Crystal & Case & Functional & Internuclear distance of the germanium-germanium bond [Å] \\
\hline
clean Ge(100)-p(2×2) surface with asymmetric dimers & surface Ge atom (bonded to 3 Ge; level with the surface's top heavy atom; one of 4 alike) & r2SCAN+rVV10 & 2.53 \\